DFT results

Q: What does r2SCAN+rVV10 give for HfO₂ with the monoclinic P21/c structure, Al acceptors on 6.25% of the cation sublattice, O-site vacancies (1.56%) providing charge compensation (on a (111) polar-phase template at 0% epitaxial strain, in its own energetically favored orientation, one Hf₃₀Al₂O₆₃ quasirandom configuration) (remark: not checked against measurements; the monoclinic phase is strongly distorted)?
A: The shortest lattice parameter of the pseudocubic cell is 5.025 angstrom, the intermediate edge length of the pseudocubic cell is 5.142 angstrom and the longest edge of the pseudocubic cell is 5.374 angstrom.

Q: What does DFT (r2SCAN) give for HfO₂ with the monoclinic P21/c structure, Gd acceptors on 6.25% of the cation sublattice, O-site vacancies (1.56%) providing charge compensation (on a (111) polar-phase template at -2% epitaxial strain, in its own energetically favored orientation, one Hf₃₀Gd₂O₆₃ quasirandom configuration) (remark: not checked against measurements; the monoclinic phase is strongly distorted)?
A: The shortest lattice parameter of the pseudocubic cell is 5.078 angstrom, the intermediate edge length of the pseudocubic cell is 5.158 angstrom and the longest edge of the pseudocubic cell is 5.344 angstrom.

Task: estimate the DFT (PBEsol) result for P42/nmc tetragonal ZrO₂, Tb on 6.25% of cation sites, compensating O vacancies on 1.56% of O sites (fully relaxed Zr₃₀Tb₂O₆₃ supercell, one special quasi-random structure) (remark: not checked against measurements).
Answer: shortest lattice parameter of the pseudocubic cell 5.087 angstrom, intermediate edge length of the pseudocubic cell 5.095 angstrom and longest edge of the pseudocubic cell 5.162 angstrom

Task: estimate the DFT (LDA) result for the antipolar Pbca phase of HfO₂ with Mg substituted on 3.12% of the cation sites and 1.56% of the O sites vacant for charge compensation (on a (111) polar-phase template at 0% epitaxial strain, in its own energetically favored orientation, one Hf₃₁MgO₆₃ quasirandom configuration) (remark: not checked against measurements).
Answer: shortest lattice parameter of the pseudocubic cell 4.960 angstrom, intermediate edge length of the pseudocubic cell 5.010 angstrom and longest edge of the pseudocubic cell 5.179 angstrom

Task: estimate the DFT (PBEsol) result for gallium and tantalum co-doped tetragonal-phase Hf₀.₅Zr₀.₅O₂ (P42/nmc), at 6.25% and 6.25% of cation sites, respectively (fully relaxed Hf₁₄Zr₁₄Ga₂Ta₂O₆₄ supercell, one special quasi-random structure) (remark: not checked against measurements; the tetragonal cell has distorted in this method).
Answer: shortest lattice parameter of the pseudocubic cell 5.044 angstrom, intermediate edge length of the pseudocubic cell 5.066 angstrom and longest edge of the pseudocubic cell 5.217 angstrom

Q: What does DFT (PBEsol) give for P42/nmc tetragonal ZrO₂, Gd on 6.25% of cation sites, compensating O vacancies on 1.56% of O sites (on a (111) polar-phase template at -2% epitaxial strain, in its own energetically favored orientation, one Zr₃₀Gd₂O₆₃ quasirandom configuration) (remark: not checked against measurements)?
A: The shortest lattice parameter of the pseudocubic cell is 5.073 angstrom, the intermediate edge length of the pseudocubic cell is 5.084 angstrom and the longest edge of the pseudocubic cell is 5.181 angstrom.

Q: What does DFT (r2SCAN) give for (Y, F)-codoped HfO₂ in the antipolar Pbca structure (3.12% cation and 1.56% anion substitution, respectively) (fully relaxed Hf₃₁YO₆₃F supercell, one special quasi-random structure) (remark: not checked against measurements)?
A: The shortest lattice parameter of the pseudocubic cell is 5.017 angstrom, the intermediate edge length of the pseudocubic cell is 5.076 angstrom and the longest edge of the pseudocubic cell is 5.237 angstrom.

Q: What does DFT (r2SCAN) give for P21/c HfO₂ with 6.25% of the cations replaced by Ce (on a (001) polar-phase template at 0% epitaxial strain, in its own energetically favored orientation, one Hf₃₀Ce₂O₆₄ quasirandom configuration) (remark: not checked against measurements)?
A: The shortest lattice parameter of the pseudocubic cell is 5.058 angstrom, the intermediate edge length of the pseudocubic cell is 5.268 angstrom and the longest edge of the pseudocubic cell is 5.301 angstrom.

Task: estimate the DFT (LDA) result for ZrO₂:Ga,Nb (3.12 and 3.12 cat%, respectively) in the monoclinic P21/c phase (fully relaxed Zr₃₀GaNbO₆₄ supercell, one special quasi-random structure) (remark: not checked against measurements).
Answer: shortest lattice parameter of the pseudocubic cell 5.072 angstrom, intermediate edge length of the pseudocubic cell 5.161 angstrom and longest edge of the pseudocubic cell 5.239 angstrom

Q: What does DFT (r2SCAN) give for the tetragonal P42/nmc phase of HfO₂ with Y (6.25% of cation sites) and Si (3.12% of cation sites), charge-balanced by vacancies on 1.56% of the O sublattice (fully relaxed Hf₂₉Y₂SiO₆₃ supercell, one special quasi-random structure) (remark: not checked against measurements; the tetragonal cell has distorted in this method)?
A: The shortest lattice parameter of the pseudocubic cell is 5.083 angstrom, the intermediate edge length of the pseudocubic cell is 5.104 angstrom and the longest edge of the pseudocubic cell is 5.164 angstrom.

Task: estimate the DFT (PBEsol) result for N-doped tetragonal (P42/nmc) Hf₀.₅Zr₀.₅O₂ with N on 3.12% of anion sites and charge-compensating O vacancies on 1.56% of O sites (on a (001) polar-phase template at 0% epitaxial strain, in its own energetically favored orientation, one Hf₁₆Zr₁₆O₆₁N₂ quasirandom configuration) (remark: not checked against measurements; the tetragonal cell is distorted, and is tetragonal only on average).
Answer: shortest lattice parameter of the pseudocubic cell 5.036 angstrom, intermediate edge length of the pseudocubic cell 5.075 angstrom and longest edge of the pseudocubic cell 5.238 angstrom

Q: What does DFT (LDA) give for monoclinic P21/c Hf₀.₅Zr₀.₅O₂ (on a (111) polar-phase template at -1% epitaxial strain, in its own energetically favored orientation, one Hf₁₆Zr₁₆O₆₄ quasirandom configuration) (remark: not checked against measurements; the monoclinic phase is strongly distorted)?
A: The shortest lattice parameter of the pseudocubic cell is 5.012 angstrom, the intermediate edge length of the pseudocubic cell is 5.127 angstrom and the longest edge of the pseudocubic cell is 5.316 angstrom.